Simulation summary

| formula | symmetry | case | method | remark | result | observed |
|---|---|---|---|---|---|---|
| MoHfSi₂N₅ | #160 | - | r2SCAN | - | shear modulus 87 GPa; Young's modulus 206 GPa | - |
| AuTa₂Hf | #129 | - | r2SCAN | - | energy of formation -0.24 eV/atom | - |
| LuTa2B6 | R-3m | - | r2SCAN | - | volume 9.6 Å³/atom | - |
| Sc4SeS3 | Cmmm | - | r2SCAN | - | shear modulus 56 GPa; Young's modulus 141 GPa | - |
| NbKSe₂ | #194 | (0001) surface | r2SCAN+rVV10 | - | surface energy 0.65 J/m2 | - |
| ThSiC2 | I-42d | - | r2SCAN | - | energy of formation -0.12 eV/atom | - |
| GaTi₃O | #63 | - | r2SCAN | - | elongation of the equilibrium shape 1.13; flatness of the equilibrium shape 1.02; share of the equilibrium shape on its main form of face 41 %; mean surface energy of the equilibrium shape 1.92 J/m²; formation energy of a 5 nm particle -1.249 eV per atom; sphericity of the equilibrium shape 0.93 | - |
| V₄RhS₈ | #2 | (1 1̄ 0) surface | r2SCAN | on (1−10), next to Rh | barrier to splitting adsorbed H2 in r2SCAN 0.22 eV; transition-state energy for splitting H2 in r2SCAN -0.27 eV; energy of H2's fragments side by side in r2SCAN -0.46 eV | - |
| manganese mononitride | #139 | - | r2SCAN | - | bulk modulus 127 GPa | - |
| SnIn₆Mg₃Te₆I₈ | #156 | - | r2SCAN+rVV10 | - | shear modulus 11 GPa; Young's modulus 28 GPa | - |
| CuSi2N3 | Cmc21 | - | r2SCAN | - | volume 9.9 Å³/atom | - |
| calcium magnesium oxide | #59 | - | a fit to the RPA's screening (on r2SCAN's bands) | - | inverse range of the screening 1.44 Å⁻¹ | - |
| indium(III) phosphide | #136 | - | HSE06 | - | calculated least direct gap 1.56 eV | InP (cubic (-43m), F-43m): band gap 1.35 eV |
| Cd | Fm-3m | (111) surface | r2SCAN | - | surface energy 0.37 J/m2 | Cd (phase not stated): mean surface energy 0.675 J/m² (563 to 573 K) |
| Hf₃GeO₈ | #215 | - | DD-r2SCANH with spin-orbit coupling | - | excess of the least direct gap over the band gap by DD-r2SCANH 0.03 eV | - |
| Sn₅MgBiLi₅O₁₆ | #20 | - | r2SCAN | - | energy of formation -1.92 eV/atom | - |
| Ti3GaGe2Sb2Te | P-4m2 | - | r2SCAN | - | density 7.04 g/cm³; energy above competing phases 79 meV/atom; cohesive energy 4.04 eV/atom; states at Fermi level 0.49 per eV per atom | - |
| Ba₂Ge₅N₈ | #31 | (0 1 0) surface, against: water | r2SCAN+rVV10 | about 1.1 eV more on a face of like energy | semilocal ionisation energy 4.04 eV; semilocal electron affinity 1.47 eV | - |
| Ga₃CdY₂Ge | #11 | (1 1 3̄) surface | r2SCAN | - | work function 4.02 eV | - |
| Nb₈Ag₅O₂₄ | #16 | - | r2SCAN | - | shear modulus 61 GPa; Young's modulus 159 GPa | - |
| chromium diboride | #141 | - | r2SCAN | - | density 5.24 g/cm³; energy above competing phases 6 meV/atom; cohesive energy 5.63 eV/atom; states at Fermi level 0.39 per eV per atom | CrB2 (P6/mmm): density 5.2 g/cm³ (ceramic, bulk density) |
| Nb3W2Si3C | P4/mmm | - | r2SCAN+rVV10 | - | shear modulus 83 GPa; Young's modulus 221 GPa | - |
| SnMg₄Ge₁₁Se₂₄ | #3 | - | r2SCAN+rVV10 | - | energy of formation -0.48 eV/atom | - |
| AlZn₂Ni₄Ge | #166 | - | r2SCAN | - | energy of formation -0.34 eV/atom | - |